the surface reaction C2H2_ads → CHC_ads + H_ads on CoSi(100), Co/Si termination was studied in rev-vdW-DF2 (remark: this method missed its lab check), where its ETS − EIS, with the adsorbed reactant as initial state equals 0.79 eV and its energy of the activated complex relative to the reactant in the gas phase equals -1.28 eV.
The reaction BH3(g) → BH2* + H* (dissociative adsorption) at the two atoms of one dimer (bare Si and bare Si) on clean Si(001)-2×1, with one Ga atom in the nearest like top site that isn't bonded to the site (2.36 nm² cell) was studied in r2SCAN+rVV10, where its TS distance between the B and Si atoms that become bonded equals 1.97 Å, its TS distance between the H and Si atoms that become bonded equals 1.52 Å, its TS bond length of the B–H bond that is cleaved equals 1.91 Å and its lower bound on the imaginary frequency of the transition state equals 295 cm-1.
Within CCSD(T) with measured sublimation enthalpies, the reaction Rh(EtCp)(CO)2(g) + 5/4 O2(g) → Rh(s) + cyclo[C(CHCH3)CHCHCHCH](g) + 2 CO2(g) + 1/2 H2O(g) is found to have a ΔrH(298 K) of -5.23 eV.
Within ωB97M-V//ωB97X-D3(BJ), the gas-phase dissociation Si2Me6 → SiMe2(SiMe3) + CH3 (remark: not checked against measurements) is found to have a bond strength (BDE, 0 K) of 3.81 eV.
Within r2SCAN ΔSCF on r2SCAN+rVV10 geometries, an O atom (bonded to N, and to Al of the surface) of intact adsorbed N2O on clean α-Al2O3(0001) slab (at a coverage of 0.73/nm²) (remark: less sure, as electrons probably drifted into a level that the hole pulls down) is found to have an O 1s binding energy (referenced to the vacuum level of the adsorbate-free surface, calibrated to one measured line) of 541.79 eV, an O 1s BE shift from the substrate signal of 6.45 eV and a ΔBE_final(O 1s) vs. substrate peak of 0.96 eV.
Within PBE0-D3(BJ)//ωB97X-D3(BJ), the gas-phase dissociation Si(vinyl)F → Si(vinyl) + F (remark: not checked against measurements) is found to have a bond strength (BDE, 0 K) of 6.05 eV.
dissociative ionization of gaseous CoI(CO)2 by electron impact to give CoI(CO) + CO⁺ + 2 e⁻ was studied in B2GP-PLYP-D3(BJ)//ωB97X-D3(BJ) (remark: not checked against measurements), where its 0 K thermochemical threshold energy equals 15.02 eV.
the reaction HF* + O* → OH* + F* on Si-terminated tetragonal WSi2(112) was studied in r2SCAN+rVV10//rev-vdW-DF2 (remark: the same calculation in rev-vdW-DF2 missed its lab check; the surface itself rearranges; a lower minimum lies just before the saddle; the saddle is mainly another motion than the bond's breaking; the top lies below the separated reactants or products), where its transition-state energy relative to the separately adsorbed reactants equals -0.18 eV.